First-principles data

DFT (PBE) predicts that BC<sub>2</sub>N [P222<sub>1</sub>, No. 17] (6 GPa) has a volume of 5.8 Å³ per atom.